Computed values

With r2SCAN, we obtain for diffusion of the P_Te-V_Te complex in zinc blende ZnTe [F-43m, no. 216] (singly negative) a migration barrier (in all three dimensions) of 2.45 eV and a top of the highest hop in which the guest moves of 2.45 eV.
With r2SCAN, we obtain for a (10-1) slab of strontium gallate (SrGa2O4) [P21/c, no. 14] (outermost layer a half-occupied layer of Sr, subsurface 2 O) a filled surface states above valence top of 0.12 eV, an empty surface states below conduction bottom of 0.11 eV and a tensile surface stress averaged over directions of 0.0 N/m.
Calculations on a Pr-on-Al substitution in 3C-aluminum nitride with r²SCAN with HSE06 band edges (remark: 4f levels left out) yield a transition level above valence band (+1/0) of 1.04 eV and a transition level below conduction band (+1/0) of 3.52 eV.
With r2SCAN, we obtain for the (10-11) Ba4RhO6 surface [R-3c, no. 167] (outermost layer a half-occupied layer of Ba, subsurface 2 O and, on the other side, outermost layer a half-occupied layer of Ba, subsurface O) (remark: The ionisation energy lies outside the usual range, so it may be wrong) a mean surface energy of 0.95 J/m² and a mean tensile surface stress averaged over directions of 0.1 N/m.
With HSE06, we obtain for the (001) Ruddlesden-Popper dicalcium manganate surface [I41/acd, no. 142] (outermost layer O, subsurface Ca, from the bulk band edges) an ionization energy of 5.11 eV.
With r²SCAN+rVV10, we obtain for Sb3Se4 [R-3m, no. 166] an exfoliation energy of 19.9 meV/Å², an exfoliation energy of 43 meV/atom, a layer states at Fermi level of 0.45 per eV per atom, a layer work function of 4.62 eV and a layer thickness between outermost nuclei of 9.77 Å.
Calculations on the (100) K2OsCOBr5 surface [Pnma, no. 62] (outermost layer O, subsurface Br, C and OsBr2, from the bulk band edges) with HSE06 yield an ionization energy of 6.97 eV.
Calculations on the (0001) Pt3B2 surface [R-3c, no. 167] (outermost layer B, subsurface 3 Pt) with r2SCAN yield an outer atoms move out from slab middle (B) of -0.47 Å.
Calculations on a neutral O vacancy in indium oxyfluoride (InOF) [Fddd, no. 70] (O-rich) with r2SCAN yield a unrelaxed formation energy of 4.57 eV and a change of net moment of 0.0 μB.
Calculations on Al on Bi's site in Bi3Al5O12 [Ia-3d] with HSE06 (remark: further charges may be stable) yield a transition level above valence band (0/-2) of 3.44 eV and a transition level below conduction band (0/-2) of 0.92 eV.
Calculations on ZrTi3Te8 [R-3m] with r²SCAN+rVV10 yield an exfoliation energy of 19.3 meV/Å², an exfoliation energy of 81 meV/atom, an exfoliation energy from a better stacking of 22.4 meV/Å², a layer states at Fermi level of 0.40 per eV per atom and a layer work function of 4.96 eV.
Calculations on Sr vacancy diffusion in monoclinic SrBiO3 (ion charge: 2, path: the easiest) with HSE06 on a learned potential's paths yield a migration barrier of 1.90 eV.